Calculated properties

ordered ZnSe0.5Te0.5 [P-4m2], +2% uniaxial deformation along [001]; PBEsol; cell parameter a: 4.117 Å; unit cell dimension c: 5.959 Å; ρ_calc: 5.546 g/cm3; average nearest-neighbor distance: 2.511 Å; d_min(Se–first shell): 2.480 Å; maximum first-shell bond length around selenium: 2.480 Å